First-principles data

When a Ga atom (bonded to 5 O; to 4 O without the defect; 3.27 Å from the defect) at interstitial H (charge -1; as a hydroxyl; nearest metals Ga at 2.6 Å, In at 2.7 Å, Ga at 2.8 Å, Ga at 2.9 Å and Ga at 3.2 Å) in a-InGaO (In:Ga = 1:5) is calculated with DFT-r2SCAN (remark: such values missed their lab check; a learned potential made the glass; metals trap two of the electrons, and in HSE06 such forms are almost never as stable as charge +1; includes a lasting rearrangement of the glass), the ⁷¹Ga quadrupole coupling C_Q (eQV_zz/h) is -16.8 MHz and the η (EFG) is 0.69.
We ran DFT-r2SCAN on a Ga atom (bonded to 4 O; 3.91 Å from the defect) at an O vacancy holding one H (charge -1; as H on metal; the missing O was bonded to 3 Ga and 1 Zn; nearest metals Ga at 1.6 Å, Ga at 1.7 Å, Ga at 2.3 Å, Zn at 2.6 Å and Ga at 3.4 Å) in a-GaZnO (Ga:Zn = 5:1) (remark: such values missed their lab check; a learned potential made the glass; metals trap two of the electrons) and found that its ⁷¹Ga quadrupole coupling C_Q (eQV_zz/h) is -19.4 MHz and its η (EFG) is 0.25.